First-principles data

Within HSE, the O-O pair (O_i–O_i) in polar orthorhombic hafnium oxide (No. 29) (charge +1, spin 1/2, about C1 symmetry, nucleus: Hf with 8 O at 1.99 to 2.28 Å, 2.97 Å from the atom with the most spin) (remark: this charge is never the stable one; the electron may be partly the host's own; the isotropic part lacks core polarization) is found to have a ¹⁷⁷Hf A-tensor eigenvalue of smallest magnitude of 6.52 MHz, a hafnium-177 hyperfine interaction tensor eigenvalue with the middle absolute value of 6.84 MHz and a ¹⁷⁷Hf A-tensor eigenvalue of largest magnitude of 12.0 MHz.

A Mn substitutional on Hf (Mn_Hf) in zircon-type hafnium silicate (charge 0, spin 3/2, about C2v symmetry, nucleus: Hf with 8 O at 2.09 to 2.27 Å, 3.47 Å from the atom with the most spin, mean of 2 alike) was studied in HSE (remark: hardly checked against measurements for such a metal; the isotropic part lacks core polarization), where its ¹⁷⁷Hf A-tensor eigenvalue of smallest magnitude equals 2.12 MHz, its hafnium-177 hyperfine interaction tensor eigenvalue with the middle absolute value equals 2.29 MHz and its ¹⁷⁷Hf A-tensor eigenvalue of largest magnitude equals 2.85 MHz.